{"compound": "Si-N cleavage reaction in the SiN_x wet etch by aqueous HF (model cluster Si(NH2)(OH)2-N(SiH3)2)", "system": "associative attack at 1 molar etchant, with 3 more water molecules included explicitly", "method": "r2SCAN-D4/SMD//B3LYP-D4", "remark": "this method missed its lab check; probably overstates the barrier, as another protonated group would leave first; a lower path may exist; ωB97M-V's Si-N barriers are far below those from measured etch rates", "Gibbs free energy of activation ΔG‡ at 25 °C for the greatest climb from the reactants or any previously reached minimum [kJ mol⁻¹]": 60.9, "common logarithm of the transition-state theory (TST) rate per bond per second in 1 molar etchant at 25 °C": 2.1}
{"compound": "the reaction SiClF2* → SiClF* + F* on Si-terminated C49-TiSi2(021) (axes a < c < b)", "method": "rev-vdW-DF2", "remark": "this method missed its lab check", "activation energy (Ea) relative to the adsorbed reactant state [eV]": 0.64}
{"compound": "Ge(100)-(2×1), with one H on each dimer atom", "system": "etch step (*Ge)2(*GeH)GeF + HF(g) + H2O(g) → (*Ge)2GeF2 + *GeH2 + H2O(g) (HF breaking the Ge-Ge dimer bond, with H2O as the proton's relay), 1.28 nm² cell", "method": "r2SCAN+rVV10", "Ge-F distance at the transition state (a bond that the reaction forms) [Å]": 1.92, "O-H distance at the transition state (a bond that the reaction forms) [Å]": 1.13, "Ge-H distance at the transition state (a bond that the reaction forms) [Å]": 2.42, "scissile F–H bond length in the transition structure [Å]": 1.22, "scissile O–H bond length in the transition structure [Å]": 0.99, "scissile Ge–Ge bond length in the transition-state geometry [Å]": 3.29}
{"compound": "gaseous AsCl2(OtBu)⁺", "system": "doublet, cation of: (tert-butoxy)dichloroarsine", "method": "ωB97X-D3(BJ)", "remark": "the ion is at best metastable", "zero-point energy [eV]": 3.524}
{"compound": "gas-phase reaction Rh(EtCp)(cod) → Rh(EtCp) + cod", "system": "cod: 1,5-cyclooctadiene", "method": "r2SCAN-D4//PBE0-D3(BJ)", "remark": "not checked against measurements", "ΔH_298K of reaction [kJ mol⁻¹]": 386.2}
{"compound": "amorphous In-Ga oxide (In:Ga = 3:1)", "system": "O atom (bonded to 4 In; 2.63 Å from the defect) at an O vacancy holding two H (charge +2; as one H on metal and a hydroxyl; the missing O was bonded to 1 In and 2 Ga; nearest metals In at 1.8 Å, Ga at 1.8 Å, Ga at 2.7 Å, Ga at 2.9 Å and Ga at 3.5 Å)", "method": "r²SCAN", "remark": "not checked against measurements; a learned potential made the glass; without the cell's charged background, about 0.2 eV higher per unit of positive charge; with the core hole its sign may differ", "O 1s XPS binding energy shift (initial-state approximation) referenced to the mean of all O sites in the defect-free film [eV]": -0.18, "O 1s binding energy shift in the initial-state approximation, relative to the same atom without the defect [eV]": -0.02}
{"compound": "GeSi3", "space_group": "P-4m2", "system": "interstitial Mo, an ordered alloy, in the growth that favours it most, with chemical potentials relative to the elements of -1.41 eV for Mo", "method": "r2SCAN with HSE06 band edges", "remark": "a lower state may be missing; the defect may not keep this charge in a larger cell; not checked against measurements", "formation energy at the VBM for charge state -2 [eV]": 6.73}
{"compound": "isolated neutral Fe–Bi atom pair", "system": "lowest-energy spin-unrestricted solution found", "method": "scalar-relativistic r2SCAN", "excess of α over β electrons at an interatomic distance of 1.4 Å": 3, "excess of α over β electrons at an interatomic distance of 1.5 Å": 3, "excess of α over β electrons at an interatomic distance of 2 Å": 5, "excess of α over β electrons at an interatomic distance of 2.2 Å": 5, "excess of α over β electrons at an interatomic distance of 2.4 Å": 5}
{"compound": "pseudomorphic Pd overlayer on Al(100)", "method": "r2SCAN+rVV10", "remark": "this method missed its lab check on wetting; this method wrongly makes the bulk metal magnetic", "formation energy per atom of monolayer 1 relative to the unstrained bulk metal (negative = wetting) [eV]": -1.01, "ΔEf (ML 2) per atom vs. unstrained bulk metal [eV]": 0.20, "ΔEf (ML 3) per atom vs. unstrained bulk metal [eV]": 0.09, "change in surface free energy from the first ML at 0 K, with the metal chemical potential set to the bulk metal [J/m²]": -2.03}
{"compound": "chlorine-modified α-Al2O3(0001) (7.3 O/nm² of the bare surface replaced, each by 2 Cl)", "system": "1.37 nm² surface cell", "method": "r2SCAN+rVV10", "remark": "a rebuilt layer, which a real surface needn't reach", "mean Bader charge per added chlorine atom bonded to 2 Al [e]": -0.84, "d_Cl-Al (avg.), added Cl bound to 2 Al [Å]": 2.314}
{"compound": "cubic YNi2", "space_group": "Fd-3m", "observed": "a = 7.181 Å (Laves phase, X-ray powder diffraction)", "method": "r²SCAN", "lattice constant a [Å]": 7.122}
{"compound": "wurtzite Al0.75Sc0.25N co-doped with Zn (4.17% of cation sites) and Si (4.17% of cation sites)", "system": "zero stress, one Al32Sc12Si2Zn2N48 special quasirandom structure (SQS), single-domain", "method": "r2SCAN+rVV10", "remark": "this method missed its lab check", "d33 [pm/V]": 14.3, "d31 [pm/V]": -5.3, "d15 [pm/V]": -2.8, "d33,f of a substrate-clamped film along the c axis [pm/V]": 8.78}
{"compound": "hydrogenated amorphous silicon carbonitride (SiCN:H) with 39% H (modelled as Si36N22C28H54)", "system": "reaction Si-C + HF → Si-F + H-C of one molecule with one Si-C bond, at one 1.87 Å bond picked for a low transition state, with the attacked Si bonded to 4 C, and the leaving C to 1 H and 3 Si at angles of 85°, 104° and 123° to the bond", "method": "PBE0-D3(BJ) on r2SCAN+rVV10 geometries", "remark": "not checked against measurements; the glass is a bond-switching model", "encounter complex energy relative to the infinitely separated molecule and glass [eV]": -0.51}
{"compound": "3C-SiC", "space_group": "F-43m", "system": "interstitial Fe, neutral, 2 unpaired electrons", "method": "HSE06 (partly with r2SCAN force constants) + T-matrix and Boltzmann transport", "remark": "the same calculation in r2SCAN missed its lab check; leaves out scattering by the defect's spin or reorientation; may not be converged in the phonon mesh; rough, as it's largely extrapolated to long waves; from a small supercell, whose images affect the defect strongly", "lattice thermal conductivity κL (300 K, 1e21 defects/cm³) [W/(m·K)]": 75.0}
{"compound": "beta-Si3N4", "system": "interstitial Ti (Ti_i), charge +2, spin 1, about S6 symmetry, nucleus: N with 3 Si at 1.73 to 1.75 Å, 3.25 Å from the atom with the most spin, mean of 6 alike", "method": "PBEsol on HSE06 geometries", "a_iso(¹⁴N) [MHz]": 0.80, "b(¹⁴N) in A∥ = a + 2b [MHz]": 0.32, "CQ(¹⁴N) [MHz]": -2.02, "atomic spin population (Voronoi partitioning) [electrons]": 0.012}
{"compound": "the Σ51 (551)[1-10] symmetric tilt grain boundary in rock-salt TaC", "method": "r²SCAN", "minimum C–C separation [Å]": 1.41, "minimum C-Ta distance [Å]": 2.09, "minimum Ta–Ta separation [Å]": 2.76}
{"compound": "hexagonal Lu2Ni12As7", "space_group": "P-6", "system": "after r2SCAN structural relaxation", "method": "r2SCAN + spin-orbit coupling + Boltzmann transport with a constant mean free path", "remark": "not checked against measurements", "transverse orbital magnetoresistance Δρ/ρ at Bλ = 100 T nm (averaged over three axes) [%]": 2.6, "transverse orbital magnetoresistance Δρ/ρ at Bλ = 1000 T nm (averaged over three axes) [%]": 83, "orbital magnetoresistance with field parallel to current (average of three axes, B times mean free path = 100 T nm) [%]": 1.3, "orbital magnetoresistance with field parallel to current (average of three axes, B times mean free path = 1000 T nm) [%]": 25}
{"compound": "baddeleyite-type HfO2", "system": "interstitial Hf (Hf_i), M_tot = 1 μ_B at q = +1, M_tot = 0 μ_B at q = 0, metastable state at q = +1", "method": "DD-r2SCAN", "remark": "the host also self-traps holes; such values missed their lab check", "PL band width W(0 K) for hole capture by the 0 state [eV]": 0.44}
{"compound": "amorphous In-Ga-O with In:Ga = 2:1", "system": "In atom (with a share of the trapped electrons; neighbours O at 2.16, 2.16, 2.22 and 2.24 Å; nearest metal Ga at 2.92 Å; 2.13 Å from the defect) at an O vacancy (charge 0; the missing O was bonded to 1 In and 2 Ga; nearest metals Ga at 2.0 Å, In at 2.1 Å, Ga at 2.3 Å, In at 2.4 Å and In at 3.2 Å)", "method": "r2SCAN ΔSCF", "remark": "not checked against measurements; a learned potential made the glass", "In 3d core-level binding energy shift relative to the In average in the defect-free film [eV]": -0.24}
{"compound": "the gas-phase dissociative ionization e⁻ + BHEt2 → BEt2⁺ + H + 2 e⁻", "method": "CCSD(T)//ωB97X-D3(BJ)", "remark": "not checked against measurements", "minimum energy thermochemically required for the reaction at 0 K [eV]": 10.34}
{"compound": "*Si2H6 → *SiH3SiH2 + *H on N(CH3)2*-precovered Mo(110), 4.5 N(CH3)2* nm⁻²", "system": "surface cell area 1.12 nm²", "method": "optB88-vdW//rev-vdW-DF2", "remark": "the same calculation in rev-vdW-DF2 missed its lab check on clean surfaces' barriers; the layer rearranges into a higher form than its reference, and a lower one may exist; an adsorbed state may be short-lived; the saddle is mainly another motion than the bond's breaking", "Ea of the reverse step, with the products adsorbed apart as the reference [eV]": 2.52}
{"compound": "SiCl4 adsorbed on GaN(10-10), with one OH on each top Ga and one H on each top N", "system": "coverage 1.01 per nm², reacted: split into SiOHCl3 (with OH from the surface, unbound) and Cl (on Ga), 1 Si-Cl bond opened", "method": "HSE06-D3//r2SCAN+rVV10", "remark": "not checked against measurements; other products may be lower", "reactive adsorption energy from the gas (negative if exothermic) [eV]": -1.83}
{"compound": "reaction Ru(MeCp)2* + O* → Ru(cyclo[C(CH2)CHCHCHCH])(MeCp)* + OH* on Ru(0001)", "method": "rev-vdW-DF2", "d(C–H) at the transition state for the bond being cleaved [Å]": 1.40, "H–O distance in the transition state, forming bond [Å]": 1.38, "modulus of the imaginary harmonic frequency of the transition structure on a rigid slab [cm-1]": 1406, "q_ads(TS), net Bader charge [e]": -0.73, "ZPE correction to Ea,fwd [eV]": -0.15}
{"compound": "gas-phase reaction Al(iPr)3 → AlH(iPr)2 + propene", "method": "PBE0-D3(BJ)", "absolute wavenumber of the transition state's imaginary normal mode [cm-1]": 694, "r‡(C···H), breaking [Å]": 1.712, "r‡(Al···C), breaking [Å]": 2.148, "d(Al-H) of the forming bond in the transition state [Å]": 1.676}
{"compound": "Sn interstitial in a-Al2O3", "system": "+3 charge state, Fermi level at the middle of the gap, averaged over supercells using the most stable site in each", "method": "r2SCAN+rVV10 on r2SCAN geometries", "remark": "not checked against measurements; a learned potential made the glass", "formation energy in the Sn-rich limit (bulk Sn reference) [eV]": 2.73, "solution energy relative to a free Sn atom [eV]": -0.66}
{"compound": "the reaction Co(CH3NC(CH3)NCH2)(Me-amd)* → Co(Me-amd)* + CH3NC(CH3)NCH2* on Al/Co-terminated CoAl(110)", "system": "Me-amd: N,N'-dimethylacetamidinate", "method": "rev-vdW-DF2", "remark": "this method puts whole depositions too far uphill", "reaction energy at infinite separation of the adsorbed species [eV]": -0.23}
{"compound": "A-La2O3", "system": "Sb incorporated on the La sublattice (Sb_La), lowest-energy configuration for each charge state", "method": "HSE", "remark": "not checked against measurements", "hydrostatic strain-induced shift in formation energy for charge state q = +2 at ΔV/V = -1.5%, with EF at the valence band maximum [meV]": 12, "hydrostatic strain-induced shift in formation energy for charge state q = +2 at ΔV/V = +1.5%, with EF at the valence band maximum [meV]": -25, "strain-induced shift in formation energy under -2% in-plane biaxial strain on (001), q = +2, EF = E_VBM [meV]": -230, "strain-induced shift in formation energy under +2% in-plane biaxial strain on (001), q = +2, EF = E_VBM [meV]": 323, "change in defect formation energy at -1% strain under uniaxial stress along [100] for charge state +2, most favorable orientation, Fermi level at the VBM [meV]": 35, "change in defect formation energy at +1% strain under uniaxial stress along [100] for charge state +2, most favorable orientation, Fermi level at the VBM [meV]": 41}
{"compound": "wurtzite Al0.67Sc0.33N co-doped with Mg (4.17% of cation sites) and Si (4.17% of cation sites)", "system": "σ = 0, single SQS configuration, Al28Sc16Si2Mg2N48", "method": "r²SCAN", "remark": "the same calculation in HSE06 missed its lab check", "theoretical electronic band gap (counting any defect levels) [eV]": 3.51}
{"compound": "thallium-doped SiGe (F-43m) with a dopant concentration of 3.7×10²⁰ atoms/cm³ (1.56% of the germanium replaced)", "system": "ordered alloy, periodic dopants in charge state q = 0, undoped lattice parameters from r2SCAN, w/o SOC", "method": "r²SCAN", "remark": "not checked against measurements", "penetration of the Fermi level into the valence band [eV]": 0.183, "E_CBM − EF [eV]": 0.851}
{"compound": "NiOCp adsorbed on Ni(111)", "method": "rev-vdW-DF2", "net QTAIM charge on the adsorbate [e]": -0.90, "ΔΦ_ads at an area of 0.85 nm² per adsorbate [eV]": -1.07, "highest adsorbate normal-mode frequency (harmonic approximation) [cm-1]": 3061}
{"compound": "B-O bond-breaking reaction of water with the borosilicate glass model B(OH)2-OSi(OH)3 in aqueous solution (aided by NH3)", "system": "associative attack at 1 molar etchant, with 3 more water molecules included explicitly", "method": "ωB97M-V/SMD//B3LYP-D4", "remark": "this method missed its lab check", "Gibbs free energy of association of the separated reactants into the reactant complex at 25 °C [kJ mol⁻¹]": 13.4, "ΔG at 25 °C from the separated reactants to the first transition state (B–O bond formation with hydrogen transfer) [kJ mol⁻¹]": 40.8, "Gibbs free energy of the intermediate (adduct) relative to the separated reactants at 25 °C [kJ mol⁻¹]": 4.5, "Gibbs free energy of TS2 (B–O bond cleavage) relative to the separated reactants at 25 °C [kJ mol⁻¹]": 40.0, "G(product complex) − G(separated reactants) at 25 °C [kJ mol⁻¹]": 16.2}
{"compound": "clean Cu(111)", "system": "intact adsorbed CoCp(CO)2, areal coverage of 1.14 per square nanometer", "method": "r2SCAN on r2SCAN+rVV10 geometries", "post-adsorption work function φ [eV]": 3.94}